Simulation summary

According to HSE06, BaAs2 (P21/c) has a calculated band gap Eg of 0.91 eV.
At the HSE06 level, KCo₂O₄H (P-3m1, trigonal) shows a calculated band gap Eg of 4.04 eV.
At the DD-RSH-CAM level, Li₂BeH₄ (I-4, tetragonal) shows a calculated band gap Eg of 7.44 eV.
According to HSE06, Li₈HfO₆ (R-3, rhombohedral) has a calculated band gap Eg of 7.14 eV.
According to r2SCAN, K2TeS2 (Cmc21) has a calculated band gap Eg of 1.27 eV.
According to r2SCAN, KGeTaO₅ (C2/c, monoclinic) has a calculated band gap Eg of 3.89 eV.
At the r2SCAN level, Rh₅Zn₂Ga₃₇ (P422, tetragonal) shows a calculated band gap Eg of 0.00 eV.
According to HSE06, SrGeSeS (P21) has a calculated band gap Eg of 1.91 eV.
At the HSE06 level, NaInSnTe₄ (I-4, tetragonal) shows a calculated band gap Eg of 1.97 eV.
According to r2SCAN+rVV10, Na₃SnSb₂ (Cmmm, orthorhombic) has a calculated band gap Eg of 0.00 eV.
According to GW (G0W0 from r2SCAN), Li₃In₃Mo₂O₁₂ (R3, rhombohedral) (start: r²SCAN) has a calculated band gap Eg of 3.75 eV.
At the r2SCAN level, Li₃Pt₃H₄ (Pmmm, orthorhombic) shows a calculated band gap Eg of 0.00 eV.
At the HSE06 level, CaLu₂Po₄ (Imma, orthorhombic) shows a calculated band gap Eg of 1.01 eV.
At the HSE06 level, OsSi₄P₄ (P1, triclinic) shows a calculated band gap Eg of 2.10 eV.
At the r2SCAN+rVV10 level, Cs3NiGe4 (Pmmn) shows a calculated band gap Eg of 0.00 eV.
At the HSE06 level, Na2ZnH4 (I4/mmm) shows a calculated band gap Eg of 1.63 eV.
At the HSE06 level, LiGaH₄ (P2/c, monoclinic) shows a calculated band gap Eg of 4.44 eV.
According to HSE06, LiAuSe (Cmcm, orthorhombic) has a calculated band gap Eg of 2.36 eV.
According to an optimally tuned hybrid with spin-orbit coupling, Cs₂AgBiCl₆ double perovskite (Fm-3m, cubic) has a calculated band gap Eg of 3.46 eV. When it is measured, the band gap is 2.77 eV (double perovskite).
At the rev-vdW-DF2 level, LiScBr₄ (P2/c, monoclinic) shows a calculated band gap Eg of 2.75 eV.
At the r2SCAN level, Mg₂Zn₃Si (P6₃/mmc, hexagonal) shows a calculated band gap Eg of 0.00 eV.
According to PBEsol, LaRuSn (P4/nmm) has a calculated band gap Eg of 0.00 eV.
According to G0W0 with spin-orbit coupling, As₂Te₃ (P2₁/c, monoclinic) has a calculated band gap Eg of 1.48 eV. When As2Te3 (P21/c) is measured, the band gap is 1.0 eV.
At the HSE06 level, BeZnSn₂Sb₄ (I-42m, tetragonal) shows a calculated band gap Eg of 0.22 eV.